Computed values

formula, symmetry, case, theory, result
LiCuAl2S4, I-4, -, r2SCANh, ΔEf -1.26 eV/atom
As4Ge2HgIn2Si3, "Cc, #9", -, DFT-HSE06, calculated Eg 0.88 eV
potassium bismuthate, "Fd-3m, #227", (100) slab, DFT-r2SCAN, surface energy γ 0.94 J m-2
Ag4Be8O16Si3, "P-3m1, #164", -, DFT-HSE06, calculated Eg 3.11 eV
Na2Mo3Se4 (sodium molybdenum selenide), "P-1, #2", -, DFT-r2SCAN, mean atomic volume 20.8 Å³/atom
CaF4LaLuO2, "P3m1, #156", -, DFT-r2SCAN, ΔEf -4.14 eV/atom
Ni4In2N, I41/amd, -, DFT-r2SCAN, mean atomic volume 12.5 Å³/atom
Cu2CdO4, P2/c, -, DFT-r2SCAN, B0 79 GPa